Simulation summary

BiZnSr2Sb (space group Cmc2_1) / r2SCAN+rVV10 / m*_h,a 0.15 m_0 / m_h* along b 0.71 m_0 / effective mass of holes in the c direction 0.88 m_0
YNd2Na3Te6 (space group C2/m) / r2SCAN+rVV10 / m*_h,a 0.44 m_0 / m_h* along b 0.45 m_0 / effective hole mass along the ab-plane normal 1.8 m_0
C11H16Cl2N2OPd (space group C2) / r2SCAN+rVV10 / m*_h,a 3.1 m_0
UBi2Rb2Se6 (space group C2/m) / r2SCAN+rVV10 / m*_h,a 7.2 m_0 / effective hole mass along the ab-plane normal 40 m_0
Np2SrCsO7 (space group P4/mmm) / DFT-r2SCAN / hole eff. mass (ab plane) 2.1 m_0
VSnMnF6 (space group P-31c) / r2SCAN+U / hole eff. mass (ab plane) 47 m_0 / effective mass of holes in the c direction 24 m_0
Li2Fr2GeO4 (space group P-1) / DFT-r2SCAN / hole mass along an axis tilted 17° from [10−1] 3.2 m_0 / hole mass along an axis tilted 17° from [101] 4.2 m_0 / hole mass m_h at 8° off the b-axis 22 m_0
TmSm2Tl3Se6 (space group C2/m) / r2SCAN+rVV10 / effective hole mass along the ab-plane normal 0.17 m_0 / m*_h,a 0.42 m_0 / m_h* along b 0.43 m_0
(C10H10N2)(C4O4) (space group P-1) / r2SCAN+rVV10 / hole mass m_h at 6° off the b-axis 7.1 m_0 / hole mass along an axis tilted 13° from [10−1] 29 m_0
ReY3O8 (space group P2_1/c) / DFT-r2SCAN / m_h* along b 8.5 m_0 / valence-band hole effective mass at an angle of 5° to the reciprocal axis c* 10 m_0 / m_h* (5° from a) 12 m_0
ZnSb2 (space group P4_32_12) / r2SCAN+rVV10 / hole eff. mass (ab plane) 0.68 m_0 / effective mass of holes in the c direction 0.56 m_0
NbTeS4 (space group P-1) / r2SCAN+rVV10 / m_h* (19° from a) 0.82 m_0 / hole effective mass at 14° from the c axis 3.3 m_0 / hole effective mass m_h* at 12° from the b* axis 8.4 m_0
NbSb3P6O24 (space group R3) / DFT-r2SCAN / hole eff. mass (ab plane) 10 m_0 / effective mass of holes in the c direction 7.7 m_0
CsEr2Cu3Se5 (space group Cmcm) / DFT-r2SCAN / m*_h,a 0.80 m_0 / effective mass of holes in the c direction 1.1 m_0 / m_h* along b 2.0 m_0
stillwellite-type lead borophosphate / DFT-r2SCAN / hole eff. mass (ab plane) 23 m_0 / effective mass of holes in the c direction 0.79 m_0
NpCoRbS3 (space group P2_1/m) / r2SCAN+rVV10 / hole mass along an axis tilted 2° from [101] 2.5 m_0 / m_h* along b 12 m_0 / hole mass along an axis tilted 4° from [10−1] 14 m_0
FeZnNa4O6 (space group C2) / r2SCAN+U / m_h* (8° from a) 15 m_0 / valence-band hole effective mass at an angle of 8° to the reciprocal axis c* 45 m_0
C4H16CoN11O3 (space group C2/c) / r2SCAN+rVV10 / effective mass of holes in the [101] direction 2.6 m_0
CaK3Rb3Br8 (space group R-3m) / r2SCAN+rVV10 / hole eff. mass (ab plane) 6.2 m_0 / effective mass of holes in the c direction 6.7 m_0
Cd2KRbP2 (space group P-3m1) / r2SCAN+rVV10 / hole eff. mass (ab plane) 0.28 m_0 / effective mass of holes in the c direction 5.8 m_0
CrS2O8 (space group P1) / r2SCAN+U / effective hole mass along a direction tilted 21° from the normal to the b–c plane 5.7 m_0 / hole effective mass at 12° from the c axis 16 m_0 / hole effective mass m_h* at 17° from the b* axis 19 m_0
KBe2CrF8 (space group R-3) / r2SCAN+U / hole eff. mass (ab plane) 46 m_0
Pr2(HPO3)3·H2O (space group P2_1/c) / DFT-r2SCAN / m_h* (8° from a) 19 m_0 / m_h* along b 20 m_0
KLiSi2O5 (space group P21) / DFT-r2SCAN / valence-band hole effective mass at an angle of 18° to the reciprocal axis c* 13 m_0 / m_h* along b 14 m_0